Computed values

1. Ba3BiAs (space group P21/c): r2SCAN+rVV10 shifted to the HSE06 gap computed excess of the optical onset over the energy gap 0.29 eV, direct absorption edge (α = 10 μm⁻¹) 1.63 eV, direct contribution to the absorption coefficient at 589 nm 29 per μm, ideal PCE at 0.5 μm absorber thickness (direct transitions only) 24.9 %
2. BaAgPuO5 (space group C2/c): r2SCAN shifted to the HSE06 gap computed excess of the optical onset over the energy gap 0.05 eV, direct absorption edge (α = 10 μm⁻¹) 2.39 eV, direct contribution to the absorption coefficient at 589 nm 0.00 per μm, ideal PCE at 0.5 μm absorber thickness (direct transitions only) 16.5 %
3. OsSi2 (space group Cmce): r2SCAN shifted to the HSE06 gap computed excess of the optical onset over the energy gap 0.78 eV, direct absorption edge (α = 10 μm⁻¹) 2.43 eV, direct contribution to the absorption coefficient at 589 nm 0.24 per μm, ideal PCE at 0.5 μm absorber thickness (direct transitions only) 12.2 %
4. CsMnSeBr6 (space group P1): r2SCAN+U+rVV10 shifted to the HSE06 gap computed excess of the optical onset over the energy gap 0.00 eV, direct absorption edge (α = 10 μm⁻¹) 1.20 eV, ideal PCE at 0.5 μm absorber thickness (direct transitions only) 33.4 %
5. RaZnPH (space group P3m1): r2SCAN shifted to the HSE06 gap computed excess of the optical onset over the energy gap 0.18 eV, direct absorption edge (α = 10 μm⁻¹) 2.37 eV, direct contribution to the absorption coefficient at 589 nm 0.00 per μm, ideal PCE at 0.5 μm absorber thickness (direct transitions only) 14.9 %
6. KPbVCl6 (space group P312): r2SCAN+U+rVV10 shifted to the HSE06 gap computed excess of the optical onset over the energy gap 0.04 eV, direct absorption edge (α = 10 μm⁻¹) 3.56 eV, direct contribution to the absorption coefficient at 589 nm 0.00 per μm, ideal PCE at 0.5 μm absorber thickness (direct transitions only) 10.2 %
7. K3ScSb2 (space group Ibam): r2SCAN+rVV10 shifted to the HSE06 gap computed excess of the optical onset over the energy gap 0.34 eV, direct absorption edge (α = 10 μm⁻¹) 2.24 eV, ideal PCE at 0.5 μm absorber thickness (direct transitions only) 19.9 %
8. MoO(PO4) (space group P-1): r2SCAN+U shifted to the HSE06 gap computed excess of the optical onset over the energy gap 0.41 eV, direct absorption edge (α = 10 μm⁻¹) 3.79 eV, direct contribution to the absorption coefficient at 589 nm 0.00 per μm, ideal PCE at 0.5 μm absorber thickness (direct transitions only) 8.2 %